We ran r2SCAN+rVV10 on Si-Al-Sr-O glass (cation ratio Si:Al:Sr = 73:15:12) (remark: a learned potential made the glass) and found that its κ_min (Cahill-Pohl, 300 K) is 1.0 W/m·K, its Cahill minimum lattice thermal conductivity κ_min at high temperature is 1.2 W/m·K, its longitudinal sound velocity v_l is 5.57 km/s and its shear sound velocity is 3.35 km/s.
When C:H glass (40 at.% H, mass density 2.467 g cm⁻³) is calculated with r2SCAN+rVV10 (remark: a learned potential made the glass; the glass is under strong stress), the harmonic specific heat at 100 K is 0.101 J/(g K), the harmonic specific heat at 150 K is 0.241 J/(g K), the harmonic specific heat at 200 K is 0.410 J/(g K), the harmonic specific heat at 250 K is 0.597 J/(g K), the harmonic specific heat at room temperature is 0.796 J/(g K) and the harmonic specific heat at 400 K is 1.19 J/(g K).
We ran r2SCAN+rVV10 on amorphous Si65Al30Y5 oxynitride with 55% N (remark: a learned potential made the glass; this method failed its lab check; its conductivities tend to be low) and found that its 600 K thermal conductivity by the Allen-Feldman (AF) method is 1.46 W/m·K.
We ran r2SCAN+rVV10 on amorphous Y39Hf31Al30 oxide (remark: a learned potential made the glass; this method failed its lab check; its conductivities tend to be low) and found that its AF thermal conductivity at room temperature is 0.865 W/m·K and its thermal diffusivity at room temperature is 0.355 mm²/s.